DFT results

With r2SCAN+rVV10, we obtain for Hg2(HF)(OH)2F2 (P21) a bulk elastic modulus of 25 GPa.
Calculations on Hf17Te18 (P4mm) with r2SCAN+D3 yield a bulk elastic modulus of 50 GPa.
Calculations on Sc5Te4Se4 (R3m) with r2SCAN+rVV10 yield a bulk elastic modulus of 48 GPa.
With r2SCAN+U, we obtain for AsFeO4 (P3121) a bulk elastic modulus of 25 GPa.